Q: What does SevenNet-l3i5 (machine-learned potential) give for H_i[0] in PtTiSSe3 (P3m1) (24-site supercell, all Δμ = 0 relative to the elemental phases) (remark: doubtful: it includes the strain energy of another functional's geometry)?
A: The ΔEf is 0.66 eV.

Task: estimate the WC result for Ag_Sn in ordered Sn0.5Ge0.5O2 (P-421m) (1 in every 4 substituted) (remark: doubtful: it includes the strain energy of another functional's geometry).
Answer: energy of substitution 5.98 eV

Q: What does PET-OMAD-S (machine-learned potential) give for AlGa3As3Sb (P3m1)?
A: The formation enthalpy is -0.26 eV atom⁻¹.

Task: estimate the DFT-PBE result for a (10-10)-oriented film of GaAs (approximately 10 Å thick, with N on the outermost As sites).
Answer: IP 4.72 eV

Q: What does DFT-PBEsol give for a nanosheet of Sn3GeTe2S2Se4?
A: The formation enthalpy is -0.20 eV atom⁻¹.

Q: What does DFT-PBEsol give for Bi_Sn in antifluorite SnMg2 (1 in every 8 substituted)?
A: The a-axis length is 6.768 Å, the mean dopant–neighbour distance over the 8 closest atoms is 3.030 Å and the change in average atomic volume is 1.194 %.

Task: estimate the DFT-PBEsol result for Hf3Si3P8 (Imm2).
Answer: electronic density of states near the Fermi level (within about 0.4 eV) 0.334 states/eV per atom

Q: What does HSE06@PBE give for a nanosheet of 2H-SnS2 (number of layers: 2)?
A: The theoretical band-gap energy is 2.31 eV.
Experimentally, SnS2 (P-3m1) has a band gap of 2.27 eV (monolayer).

Task: estimate the DFT-HSE06 result for SiGe (Pm).
Answer: theoretical band-gap energy 1.06 eV
As measured, Si0.5Ge0.5 (alloy, amorphous) has an optical gap of 1.45 eV (film, hydrogenated a-Si,Ge:H, about 50 at.% Ge, glow discharge, Tauc plot).

Q: What does DFT-PBE give for SnCdPSb(11-20) surface (R3m) (6.6 Å thick layer)?
A: The CBM depth below vacuum is 4.88 eV.

Q: What does PBE+D3(BJ) give for Cl_Se in SiSe2 (Ibam) (dopant: Cl, 4.17%) (remark: doubtful: the cell may not be fully relaxed)?
A: The a-axis length is 5.741 Å, the b-axis lattice constant is 9.583 Å, the lattice parameter c is 5.822 Å, the mean dopant–neighbour distance over the 2 closest atoms is 2.335 Å and the change in average atomic volume is -1.010 %.

Task: estimate the DFT (LDA) result for In4ZnMgO8 (F-43m).
Answer: mean atomic volume 12.3 Å³ per atom

Task: estimate the PBE+D3(BJ) result for Se_Te[0] in Hf2SSe2Te (P3m1) (24-site supercell, all Δμ = 0 relative to the elemental phases).
Answer: ΔEf -0.78 eV

Task: estimate the DFT-PBEsol result for CdNiCoGe (P4mm).
Answer: formation enthalpy -0.11 eV atom⁻¹

Task: estimate the DFT-PBE result for the (11-20) surface of SiGe3 (R3m) (4.0 Å film, hydrogen-capped).
Answer: theoretical band-gap energy 1.98 eV

Q: What does DFT-PBEsol give for As_Si in Ni3CoSi8 (Pm-3m) (dopant: As, 12.5%)?
A: The a-axis length is 5.422 Å, the mean dopant–neighbour distance over the 4 closest atoms is 2.397 Å and the change in average atomic volume is 3.735 %.